Calculated properties

Formula; Symmetry; System; Functional; Result
GeGaSbTe4; R3m, rhombohedral; -; DFT-LDA; density of states within about 0.2 eV of the Fermi level 0.402 states/eV per atom
Cs3KBr4 (cesium potassium bromide); Im-3m, cubic; -; SevenNet-l3i5 (machine-learned potential); formation energy -1.8 eV per atom
xenotime yttrium phosphate; -; (110) slab, d_slab = 9.7 Å; r²SCAN+rVV10; surface energy 1.2 J/m²
HfTiN2; P1; -; DFT-LDA; density of states within about 0.4 eV of the Fermi level 0.372 states/eV per atom